First-principles data

Rb2Cd3SnP4 (Cm, no. 8) by r2SCAN+rVV10 → volume 27 Å³ per atom
MgAg8Ga6 (R-3, no. 148) by r²SCAN → volume 18 Å³ per atom